Computed values

the reaction CHC(C)O* → CCO* + CH* on Mo(110) was studied in harmonic transition-state theory on optB88-vdW//rev-vdW-DF2 (remark: the same calculation in rev-vdW-DF2 missed its lab check on barriers), where its log10(k_1/s⁻¹), forward step, T = 200 °C equals 7.9, its log10(k_1/s⁻¹), forward step, T = 300 °C equals 8.8, its log10(k_1/s⁻¹), forward step, T = 400 °C equals 9.5 and its log10 k_b (s⁻¹ per site, unit coverages) at 300 °C equals 0.7. Within B2GP-PLYP-D3(BJ)//ωB97X-D3(BJ), electron-impact production of S⁺ from gaseous TeS with neutral Te and 2 free electrons in the final state (remark: not checked against measurements) is found to have a 0 K thermochemical threshold energy of 13.49 eV. A C atom (in C3H9HfO3; bonded to 3 H and O; one of 3 alike) of the adsorbed product of the step O-H* + Hf(OMe)4 → O-Hf(OMe)3* + MeOH on α-cristobalite SiO2(101) with 4.9 Q³ silanols/nm² (coverage 0.61 per nm²) was studied in r2SCAN ΔSCF on r2SCAN+rVV10 geometries (remark: its lab check passed, but had no case like this; the product may have lower forms), where its carbon 1s ionisation energy referred to the adsorbate-free surface's vacuum level after calibration against a single measured line equals 292.01 eV. Within r2SCAN+rVV10//rev-vdW-DF2, Ru(CH3NC(CH2)NCH3)(Me-amd) adsorbed on Ru(10-11) (Me-amd: N,N'-dimethylacetamidinate) (remark: the same calculation in rev-vdW-DF2 missed its lab check) is found to have a reaction energy to form it from solid ruthenium and gaseous CH4, NH3 and H2 of 6.06 eV. Within ωB97X-D3(BJ), the gas-phase reaction SiCl(CH3)3 + Si(OCH3)(OSiH3)3 → Si(CH3)3(OSi(OSiH3)3) + CH3Cl (second reactant: a molecular model of a methoxy group; surface modeled: silica) is found to have a newly formed Si–O bond distance in product 1 of 1.66 Å, a Mayer bond order of the new Si-O bond in the first product of 1.03, a Hirshfeld atomic charge of the silicon at the reaction centre in the first product of 0.46 e, a r(C–Cl) for the bond formed in the second product of 1.77 Å, a Mayer bond order of the new C-Cl bond in the second product of 0.97 and a Hirshfeld partial charge q(C) in the second product of -0.08 e. the gas-phase dissociation AlCpCl2 → AlCpCl + Cl was studied in B2GP-PLYP-D3(BJ)//ωB97X-D3(BJ) (remark: not checked against measurements), where its bond dissociation energy at 0 K equals 4.80 eV. one molecule of N2 on a suspended single-layer h-BN nanosheet with a V_6 pore (one hexagon removed) whose 6 edge atoms are each decorated with one H was studied in transition-state theory on r2SCAN+rVV10 (remark: not checked against measurements; rough, by a factor of ten or more; no tunnelling), where its log10(rate/s⁻¹) for single-pore barrier crossing from the gas (p = 1 bar, T = 25 °C) equals -20.2, its log10 of the pre-exponential factor in s⁻¹ for permeation per pore from the gas at 1 bar and 25 °C equals 4.6, its log10(rate/s⁻¹) for single-pore barrier crossing from the gas (p = 1 bar, T = 400 °C) equals -5.8 and its log10 of the pre-exponential factor in s⁻¹ for permeation per pore from the gas at 1 bar and 400 °C equals 5.2. Within harmonic transition-state theory on rev-vdW-DF2, the elementary step *SiClOC(CH3)(CHC(CH3)(O)) → *acac + *SiCl over NiSi2(111) (Si-terminated) (acac: acetylacetonate) (remark: this method missed its lab check on barriers) is found to have a log10(k_1/s⁻¹), forward step, T = 200 °C of 1.3, a log10(k_1/s⁻¹), forward step, T = 300 °C of 3.5, a log10(k_1/s⁻¹), forward step, T = 400 °C of 5.1 and a log10 k_b (s⁻¹ per site, unit coverages) at 300 °C of 7.8. An In atom (bonded to 6 O; 3.65 Å from the defect) at an O vacancy holding two H (charge 0; as two H on metals; the missing O was bonded to 1 In, 1 Ga and 2 Zn; nearest metals Zn at 1.9 Å, Ga at 1.9 Å, Zn at 2.2 Å, In at 2.8 Å and Ga at 3.4 Å) in amorphous In-Ga-Zn oxide (In:Ga:Zn = 3:1:2) was studied in LAK on r2SCAN geometries (remark: such values missed their lab check, which had only other elements; a learned potential made the glass), where its ¹¹⁵In quadrupolar coupling constant C_Q equals -288 MHz. A surface O atom (bonded to H and Hf, and to Hf of the adsorbate; level with the adsorbate-free surface's top heavy atom; one of 2 alike) beside intact adsorbed HfI4 on amorphous HfO2 with 6.7 OH groups/nm² (coverage 0.84 per nm²) was studied in r2SCAN on r2SCAN+rVV10 geometries (remark: one small patch, and a learned potential made the glass), where its ground-state Bader charge of O equals -1.30 e and its final-state partial charge on O from Bader analysis, including the charge of the core hole equals -0.82 e. an antipolar Pbca ZrO2 (011) slab in vacuum (8 cation layers) (indexed on a 10.1 × 5.3 × 5.1 Å cell, with 6 H2O taken up on each face per 74 Å² cell) was studied in r2SCAN+rVV10 (remark: not checked against measurements), where its mean metal–ligand bond length of surface H2O species attached to 1 metal centre equals 2.31 Å and its mean net Bader charge of H2O attached to 1 cation at the surface equals 0.00 e. Fe in an interstitial position in diamond cubic silicon (Fd-3m) (neutral, 2 unpaired electrons, 1e20 defects/cm³) was studied in PBEsol (partly with r2SCAN force constants) + T-matrix and Boltzmann transport (remark: the same calculation in r2SCAN missed its lab check; leaves out scattering by the defect's spin or reorientation; from a small supercell, whose images affect the defect strongly), where its average rate of phonon scattering by defects at 1 THz equals 0.15 ns⁻¹, its average rate of phonon scattering by defects at 1.5 THz equals 0.92 ns⁻¹, its average rate of phonon scattering by defects at 2 THz equals 3.9 ns⁻¹, its average rate of phonon scattering by defects at 3 THz equals 47 ns⁻¹, its average rate of phonon scattering by defects at 4 THz equals 76 ns⁻¹ and its average rate of phonon scattering by defects at 6 THz equals 110 ns⁻¹.